DFT results

Fe4SbAs (space group P4mm), -3.6% (110) biaxial strain, out-of-plane dimension fixed by DFT (PBEsol) => magnetic moment 1.1 μ_B/atom
Cs2Cu2Cl3Br3 (space group Cm), [010] axis strained uniaxially by +0.8% by DFT (PBEsol) (remark: doubtful) => magnetic moment 0.2 μ_B/atom
CoSi (space group Pnma) by AM05 => magnetic moment 0.0 μ_B/atom
LaMn2F11 (space group I4/mcm) by DFT (r2SCAN) => magnetic moment 0.0 μ_B/atom
CoZnO2 (space group P3m1), under biaxial strain of +1.5% in the (0001) plane by LDA+U (remark: not the ground state) => magnetic moment 0.8 μ_B/atom
Rb2CrSn3O9 (space group P63/mmc) by DFT (r2SCAN) => magnetic moment 0.1 μ_B/atom
CoTi (space group Pm-3m) by DFT-LDA (remark: doubtful) => magnetic moment 0.0 μ_B/atom
Na4GdSn6 (space group P63/mmc) by PBE+U => magnetic moment 0.7 μ_B/atom
VSnS4 (space group Cmmm) by DFT (r2SCAN) => magnetic moment 0.2 μ_B/atom
PdCrO2 (space group C2/m), +3% uniaxial strain along [010] by HSE03 => magnetic moment 0.0 μ_B/atom
YNi3 (space group Pm-3m) by AM05 => magnetic moment 0.1 μ_B/atom [observed: YNi3 (R-3m): saturation moment per atom 0.03 μB (magnetic measurement)]
WMo2ReS8 (space group P3m1), under biaxial strain of -1% in the (0001) plane by DFT (PBE) => magnetic moment 0.0 μ_B/atom
CoMgF4 (space group Cmmm) by DFT (PBE) => magnetic moment 0.5 μ_B/atom
VZrTi2N4 (space group C2/m) by DFT-LDA => magnetic moment 0.1 μ_B/atom
FeCo3S8 (space group R-3), under biaxial strain of +2% in the (0001) plane by PW91 => magnetic moment 0.2 μ_B/atom
Fe4SnGe7 (space group Amm2), under biaxial strain of -1% in the (100) plane by DFT-LDA => magnetic moment 0.4 μ_B/atom
ScMnGe2O7 (space group Cmme) by PBE+U => magnetic moment 0.0 μ_B/atom
FePt3 (space group P4/mmm) by DFT-LDA => magnetic moment 0.0 μ_B/atom [observed: FePt3 (disordered, Fm-3m): saturation moment per atom 1 μB (disordered by plastic deformation, 24.9 at.% Fe)]
HgCoF4 (space group Pbcn) by PBE+U => magnetic moment 0.0 μ_B/atom
Fe4STe3 (space group I4mm) by PBE+D3(BJ) => magnetic moment 0.9 μ_B/atom
NaFe4Sb12 (space group Im-3), +3% biaxial strain in the (001) plane by DFT (PBE) => magnetic moment 0.2 μ_B/atom
antiperovskite Co3ZnN by DFT (r2SCAN) => magnetic moment 0.7 μ_B/atom
VSe (space group Cmcm), applied [010]–[001] shear of +2.25% by optB86b-vdW+U => magnetic moment 0.0 μ_B/atom
half-Heusler DyPtBi, under biaxial strain of +0.5% in the (001) plane by DFT (r2SCAN) (remark: doubtful: the cells may be in different spin or electronic states, so their differences needn't come from the stated change) => magnetic moment 1.6 μ_B/atom